First-principles data

Within rVV10, Sn4TeS7 (P3m1) (+1.5% biaxial strain in the (0001) plane) is found to have an E_strain of 3.816 meV/atom and an avg. in-plane stress (+ = tension) of 1.591 GPa.
Hg3Zn2S5 (R3m) (+2% (11-20) biaxial strain, out-of-plane dimension fixed) was studied in r2SCAN meta-GGA, where its E_strain equals 8.277 meV/atom and its avg. in-plane stress (+ = tension) equals 2.810 GPa.
Within DFT (PBEsol), Cs2InCl5 (P4/mmm) (uniaxial strain ∥ [100]: +1%, transverse dimensions constant) is found to have an E_strain of 0.208 meV/atom and a uniaxial tensile stress (negative in compression) of 0.188 GPa.
Ba2MgS2Br2 (I4/mmm) (+3.6% (001) biaxial strain, out-of-plane dimension fixed) was studied in WC, where its E_strain equals 22.29 meV/atom and its avg. in-plane stress (+ = tension) equals 3.162 GPa.
RuIrNi3Al5 (P4mm) (+2% (001) biaxial strain) was studied in r2SCAN meta-GGA (remark: doubtful), where its E_strain equals 5.873 meV/atom.
TiRh7 (Fm-3m) (+1% (110) biaxial strain) was studied in SevenNet-l3i5 (machine-learned potential), where its E_strain equals 3.627 meV/atom and its avg. in-plane stress (+ = tension) equals 4.014 GPa.
Ti2Cu3 (I4/mmm) (-0.5% (001) biaxial strain) was studied in SevenNet-l3i5 (machine-learned potential), where its E_strain equals 0.231 meV/atom and its avg. in-plane stress (+ = tension) equals -0.527 GPa.
Li7TaO6 (R3) (shear strain of +0.75% between the [0001] and [11-20] directions) was studied in PET-OMat-S+D3(BJ) (machine-learned potential), where its E_strain equals 0.131 meV/atom and its τ equals 0.626 GPa.
RbLiSe (P4/nmm) (+1.2% strain applied along the [100] axis) was studied in rev-vdW-DF2, where its E_strain equals 0.457 meV/atom and its uniaxial tensile stress (negative in compression) equals 0.450 GPa.
Within r2SCAN+rVV10, Hf2Zr2SSe7 (P3m1) (-1.5% (0001) biaxial strain) is found to have an E_strain of 5.575 meV/atom and an avg. in-plane stress (+ = tension) of -2.360 GPa.
NdNi4Cu (Cmmm) (+1.5% (001) biaxial strain) was studied in PET-OMat-S (machine-learned potential), where its E_strain equals 4.602 meV/atom and its avg. in-plane stress (+ = tension) equals 3.391 GPa.
Within rigid-ion Morse (force field), t-ZrO2 (shear strain of +0.75% between the [100] and [001] directions) (remark: doubtful: this method may have relaxed the cell to another structure than the given one) is found to have an E_strain of 0.215 meV/atom and a τ of 0.839 GPa.